Calculated properties

crystal  space group  system  method  remark  result
SnSi3C2Ge2  Pm  -  PBEsol  -  density of states within about 0.2 eV of the Fermi level 0.255 states/eV per atom
CoFePt₃Ni₃  P4̄m2, tetragonal  -  PBE  -  density of states within about 0.2 eV of the Fermi level 1.149 states/eV per atom; spin polarisation near the Fermi level -67.84 %; largest spin moment on one atom 3.030 μB
La₂Pd₃IrSi₄  P4mm, tetragonal  -  AM05  -  density of states within about 0.2 eV of the Fermi level 0.560 states/eV per atom
Cd3CTe  Pmmm  at 4 GPa  revTPSS  -  density of states within about 0.2 eV of the Fermi level 0.221 states/eV per atom
InBP₂  P3m1, trigonal  +3% [0001] uniaxial strain, lateral dimensions fixed  r²SCAN  -  density of states within about 0.2 eV of the Fermi level 0.079 states/eV per atom; energy relative to the unstrained cell 13.23 meV/atom; uniaxial stress, positive in tension 7.422 GPa
ReGe₂  I4/mmm, tetragonal  -  optB86b-vdW  -  density of states within about 0.2 eV of the Fermi level 0.551 states/eV per atom; mean Fermi velocity 5.563 10⁵ m/s; energy relative to the C2/m structure 205.0 meV/atom
Li2AuP  P63/mmc  -  PBEsol  -  density of states within about 0.2 eV of the Fermi level 0.079 states/eV per atom
RuAl₂Co  Fm3̄m, cubic  -  AM05  doubtful  density of states within about 0.2 eV of the Fermi level 0.528 states/eV per atom
Ni₂In₃  P3̄m1, trigonal  +2% equibiaxial strain in (0001), other strain components zero  r2SCAN+rVV10  -  density of states within about 0.2 eV of the Fermi level 0.357 states/eV per atom
Sc₃RuC₄  Immm, orthorhombic  -  LDA  -  density of states within about 0.2 eV of the Fermi level 0.334 states/eV per atom
CaV₂As₂  P3̄m1, trigonal  +1.5% (0001) biaxial strain  rSCAN  -  density of states within about 0.2 eV of the Fermi level 0.451 states/eV per atom
MoPt2-type VPt₂  -  +2.4% (100) biaxial strain  LDA  -  density of states within about 0.2 eV of the Fermi level 0.661 states/eV per atom; mean Fermi velocity 4.918 10⁵ m/s; energy relative to the unstrained cell 27.09 meV/atom; mean in-plane stress, positive in tension 13.30 GPa
AgInPCl  P6̄m2, hexagonal  at 4 GPa  SCAN  -  density of states within about 0.2 eV of the Fermi level 0.430 states/eV per atom; mean Fermi velocity 5.808 10⁵ m/s
CrPtAs  P6̄2m, hexagonal  lattice parameters set to CrNiAs values  AM05  -  density of states within about 0.2 eV of the Fermi level 0.490 states/eV per atom; spin polarisation near the Fermi level 55.20 %; largest spin moment on one atom 2.790 μB
Co₂NiSn₂S₂  C2/m, monoclinic  -2.25% (001) biaxial strain  LDA  -  density of states within about 0.2 eV of the Fermi level 0.789 states/eV per atom; largest spin moment on one atom 0.000 μB
NbO₂  P4₂/mnm, tetragonal  lattice parameters set to RuO₂ values  PBE  -  density of states within about 0.2 eV of the Fermi level 0.696 states/eV per atom
TiF  P4₂/mmc, tetragonal  at 10 GPa  PBE  -  density of states within about 0.2 eV of the Fermi level 0.992 states/eV per atom; mean Fermi velocity 2.649 10⁵ m/s
Ir₂Cu  Fm3̄m, cubic  at 20 GPa  r²SCAN  -  density of states within about 0.2 eV of the Fermi level 1.294 states/eV per atom; mean Fermi velocity 3.953 10⁵ m/s
NbAs₂  I4/mmm, tetragonal  -  rev-vdW-DF2  -  density of states within about 0.2 eV of the Fermi level 0.502 states/eV per atom; mean Fermi velocity 7.887 10⁵ m/s
MnP-type PdGe  Pnma, orthorhombic  -  r²SCAN  -  density of states within about 0.2 eV of the Fermi level 0.231 states/eV per atom
MnNiP  P-62m  -  LDA  -  density of states within about 0.2 eV of the Fermi level 0.672 states/eV per atom; spin polarisation near the Fermi level -49.44 %; largest spin moment on one atom 2.629 μB
GaAlNAs  R3m, rhombohedral  -  PBEsol  -  density of states within about 0.2 eV of the Fermi level 0.142 states/eV per atom
NiSiBr₆  P4/mmm, tetragonal  -  LDA+U  -  density of states within about 0.2 eV of the Fermi level 0.576 states/eV per atom
BeCu3O4  P3m1  -  PBE+U  -  density of states within about 0.2 eV of the Fermi level 0.712 states/eV per atom; largest spin moment on one atom 0.001 μB
NbSn₃S₈  -  two-dimensional structure  r²SCAN  -  density of states within about 0.2 eV of the Fermi level 0.355 states/eV per atom
W2Mo3  R-3m  at 5 GPa  rSCAN  -  density of states within about 0.2 eV of the Fermi level 0.720 states/eV per atom
Ca₂TiNbO₆  P4/mmm, tetragonal  -  PBE  -  density of states within about 0.2 eV of the Fermi level 0.216 states/eV per atom
FeCoNi  Imm2, orthorhombic  +1% (001) biaxial strain  LDA  -  density of states within about 0.2 eV of the Fermi level 1.229 states/eV per atom; mean Fermi velocity 2.341 10⁵ m/s; spin polarisation near the Fermi level -70.66 %; largest spin moment on one atom 2.526 μB
AuGaSSe  -  two-dimensional structure  PBE  -  density of states within about 0.2 eV of the Fermi level 0.635 states/eV per atom
HfCr₃N₄  Pm3̄m, cubic  -  r²SCAN  not the ground state  density of states within about 0.2 eV of the Fermi level 0.202 states/eV per atom; spin polarisation near the Fermi level 17.92 %; shear modulus (Hill average) 185.3 GPa; Young's modulus (Hill average) 448.8 GPa; elastic constant C11 556.5 GPa; elastic constant C12 109.7 GPa
Mo3Cr3Ga2  R32  on the lattice of Mo3Cr3Si2  LDA (VWN)  -  density of states within about 0.2 eV of the Fermi level 0.594 states/eV per atom
Ru3Pt  Immm  -  PBEsol  -  density of states within about 0.2 eV of the Fermi level 1.416 states/eV per atom; mean Fermi velocity 3.283 10⁵ m/s